hydroxylated α-quartz SiO$_{2}$(0001) with 9.7 geminal silanols per nm², after adsorption of 1.4 HCl per nm², lateral cell area of 1.44 nm² by HSE06//r2SCAN+rVV10 → highest occupied energy level of the slab with respect to vacuum -9.17 eV, E$_{LUMO}$ − E$_{vac}$ of the slab -1.87 eV
H-terminated Si(100)-(2×1) (one H per dimer atom), etch step F2(g) → F (on a further Si and a further Si) + F (on the site's neighbour Si), with the surface's Si-Si parted (the first reaction of F2 near the Si-Si back bond of (*Si)2(*SiH)SiH; biaxially strained by +2%), periodic slab with a lateral area of 1.23 nm² by r2SCAN+rVV10 (remark: its k-points omit Γ, so the gap may be too wide) → position of the slab's highest filled level prior to reaction, with the vacuum level set to zero -5.44 eV, position of the slab's lowest empty level prior to reaction, with the vacuum level set to zero -3.79 eV
Ge(100)-(2×1), with one H on each dimer atom, etch step (*Ge)2(*GeH)GeF + HF(g) + HF(g) → (*Ge)2GeF2 + *GeH2 + HF(g) (HF breaking the Ge-Ge dimer bond, with a second HF as the proton's relay), 1.28 nm² cell by r2SCAN+rVV10 (remark: its k-points omit Γ, so the gap may be too wide) → position of the slab's highest filled level prior to reaction, with the vacuum level set to zero -5.22 eV, position of the slab's lowest empty level prior to reaction, with the vacuum level set to zero -3.83 eV, highest occupied energy level of the slab relative to vacuum after the reaction step and removal of any gaseous product -5.26 eV
Si$_{0.5}$Ge$_{0.5}$(100)-(2×1), initially with one H on each dimer atom, in which 4.9 H per nm² have been swapped for F, lateral cell area of 1.23 nm² by r2SCAN+rVV10 (remark: a rebuilt layer, which a real surface needn't reach; one random arrangement of the alloy; this method missed its lab check on level shifts) → highest occupied energy level of the slab with respect to vacuum -5.85 eV, E$_{LUMO}$ − E$_{vac}$ of the slab -5.17 eV
β-Si$_{3}$N$_{4}$(0001) with surface group densities of 6.0 nm⁻² for NH$_{2}$ and 6.0 nm⁻² for NH, etch step (*N)ZrF3 + HF(g) → *NH + ZrF4(g) (HF breaking the last Zr-N back bond; once the site has reacted with 2 HF; Zr in place of the reacting Si atom; the site also has a dative bond to *NH2), periodic slab with a lateral area of 1.50 nm² by r2SCAN+rVV10 → highest occupied energy level of the slab relative to vacuum after the reaction step and removal of any gaseous product -4.28 eV, E$_{LUMO}$ of the reacted slab (E$_{vac}$ = 0, any gas product removed) -0.55 eV, Δμ per cell along the outward normal (final minus initial surface, any gaseous product removed) 0.67 e Å
amorphous HfO$_{2}$ film surface with an areal OH density of 6.7/nm², inhibitor layer of pyridine (bound by pyridine → pyridine*), 1.19 nm² supercell, coverage of 0.8 molecules/nm² by r2SCAN+rVV10 (remark: one patch of a glass that a learned potential made; this layer may not form) → vacuum-aligned highest occupied level of the slab -5.29 eV, E$_{CBM}$ − E$_{vac}$ of the slab -2.08 eV
six-coordinated surface site of GaF$_{3}$(01$\bar{1}$2), lateral cell area of 2.01 nm² by r2SCAN+rVV10 → highest occupied energy level of the slab with respect to vacuum -10.25 eV, E$_{LUMO}$ − E$_{vac}$ of the slab -5.76 eV
amorphous Al$_{2}$O$_{3}$ film surface with an areal OH density of 7.2/nm², inhibitor layer of butanal (bound by butanal → C4H8O*), 1.11 nm² supercell, coverage of 0.9 molecules/nm² by r2SCAN+rVV10 (remark: one patch of a glass that a learned potential made; the slab has a lower form; this layer may not form) → vacuum-aligned highest occupied level of the slab -6.06 eV, E$_{CBM}$ − E$_{vac}$ of the slab -1.91 eV
clean (100) facet of MgO, etch step CH2F2(g) → CH2F (on 1 Mg and 1 O) + F (on 1 Mg) (CH2F2 breaking its C-F bond), periodic slab with a lateral area of 1.41 nm² by r2SCAN+rVV10 → position of the slab's highest filled level prior to reaction, with the vacuum level set to zero -5.46 eV, position of the slab's lowest empty level prior to reaction, with the vacuum level set to zero -1.39 eV, change in surface-normal dipole per cell at the TS vs. the pre-reaction surface (outward positive) -0.03 e Å
monolayer h-BN, reaction HfCl4 → HfCl3* + Cl* (dissociative adsorption), periodic cell with a 1.35 nm² cross section by r2SCAN+rVV10 → ε$_{HOMO}$ of the starting slab relative to the vacuum level -6.42 eV, slab ε$_{LUMO}$ referenced to the vacuum level (before reaction) -0.82 eV, change in the cell's outward dipole (with the products adsorbed, from the surface before the step) -0.74 e Å
AlN(0001) with every outermost Al atom capped, 75% by NH$_{2}$ and 25% by NH$_{3}$, inhibitor layer of butylphosphonic acid (bound by BuPO3H2 → PC4H10O3* + H*), 1.00 nm² supercell, coverage of 1.0 molecules/nm² by r2SCAN+rVV10 (remark: one edge is a state of the slab's back; the polar slab has an unscreened field; this layer may not form) → vacuum-aligned highest occupied level of the slab -5.71 eV, E$_{CBM}$ − E$_{vac}$ of the slab -3.04 eV
hydroxylated monoclinic ZrO2(-111), with 2.3 terminal OH, 2.3 bridging OH and 2.3 H2O per nm², reaction O-H* + HfCl4 → O-HfCl3* + HCl (first ligand exchange), periodic cell with a 1.33 nm² cross section by r2SCAN+rVV10 → highest occupied level of the slab relative to the vacuum level after the reaction and removal of any gaseous product -7.59 eV, post-reaction slab LUMO (vs. vacuum, any volatile product removed) -3.14 eV, reaction-induced change in the cell's outward surface dipole, with any gaseous byproduct removed, relative to the surface before the step -0.68 e Å